Ag3Al (space group Pmmn) by EAM (force field) → cell volume per atom 17 Å³/atom
NbMoRu2Co2 (space group P-6m2, #187), 1/1 SL by DFT (r2SCAN) → reflectance at 589 nm 67.34 %, index of refraction at 193 nm 0.985